Computed values

Al-terminated θ-CuAl2(001) roughened by 0.5 monolayer of its own atoms on random lattice sites (mean of 2 samples, 144 Å² surface cell) was studied in LAK + Boltzmann transport (remark: the same calculation in r2SCAN missed its lab check on pure metals), where its diffusivity of surface scattering, 1 - p (0 if perfectly specular) equals 0.738 and its surface-scattering contribution to the resistivity–thickness product per surface, thick-film limit equals 14.92 μΩ cm nm.
fcc rhodium (111) surface with 8.0 hydrogen atoms per square nanometer, deposited at random sites and annealed (mean of 2 samples, 100 Å² surface cell) was studied in r²SCAN + Boltzmann transport (remark: this method missed its lab check), where its diffusivity of surface scattering, 1 - p (0 if perfectly specular) equals 0.675 and its surface-scattering contribution to the resistivity–thickness product per surface, thick-film limit equals 3.50 μΩ cm nm.